* Re2GaC (P63/mmc): MS1 mean density of states in a window of roughly ±0.2 eV centred on EF 0.764 states/eV per atom
* V5Pt (Cmmm, orthorhombic): HSE06 hybrid DFT average volume per atom 13.3 Å³/atom
* AgCuAl2O4 (P-6m2, hexagonal), -1.2% isotropic strain within the (0001) plane: LDA+U (remark: without LO-TO splitting) top zone-centre optical mode 847 cm-1
* CsLiZnS2 (C2/c, monoclinic): HSE06 hybrid DFT calculated electronic band gap 3.94 eV
* SrSnC (P4/nmm, tetragonal), lattice parameters set to SrSnN values: DFT (PBEsol) mean density of states in a window of roughly ±0.2 eV centred on EF 0.369 states/eV per atom, ħω_p (directional average) 2.901 eV, ab-plane unscreened plasma frequency 2.985 eV, free-carrier plasma energy in the c direction 2.726 eV, (ρλ)_avg over directions 25.67 10⁻¹⁶ Ω m², basal-plane ρλ 25.62 10⁻¹⁶ Ω m²
* VRuAgZn (F-43m, cubic): HSE06 hybrid DFT average volume per atom 14.7 Å³/atom
* GeS2 (Pna21, orthorhombic), lattice parameters set to SiS2 values: r2SCAN meta-GGA mean nearest-neighbour distance 2.208 angstrom, mean bond length between the Ge site and its 4 nearest neighbours 2.215 angstrom
* NbP2 (C2/m), +3.6% uniaxial strain along [010], other dimensions held: r2SCAN+rVV10 E_strained − E_unstrained 16.75 meV per atom, uniaxial normal stress (compression negative) 8.815 GPa
* CuInCl4 (I-4, tetragonal): vdW-DF-cx (remark: without LO-TO splitting) top zone-centre optical mode 300 cm-1
* CsMgI3 (P63/mmc, hexagonal): vdW-DF3-opt1 average volume per atom 39.1 Å³/atom
* MoWPt10 (C2/m, monoclinic): AM05 mean density of states in a window of roughly ±0.4 eV centred on EF 0.993 states/eV per atom
* Ca2In2Se5 (P-3m1): PET-MAD-S 1.6+D3(BJ) (machine-learned potential) lowest optical-branch frequency at the BZ center (negative for an imaginary mode) 23.50 cm-1
* Sr2ZnGa3Al4 (P-4m2, tetragonal): DFT (PBEsol) lowest optical-branch frequency at the BZ center (negative for an imaginary mode) 46.84 cm-1, ab-plane electron-phonon resistivity at 300 K 16.26 μΩ cm, e-ph resistivity at 300 K (I ∥ c) 112.9 μΩ cm, electron-phonon coupling strength λ 0.330, average distance an electron travels between collisions at 300 K 10.58 nm
* LaScGa2 (P4/mmm, tetragonal): r2SCAN+SOC average volume per atom 22.5 Å³/atom
* YTiB4 (P6/mmm, hexagonal): RPA@r2SCAN formation energy -0.82 eV/atom
* AlWCN (P3m1, trigonal): r2SCAN meta-GGA average volume per atom 11.8 Å³/atom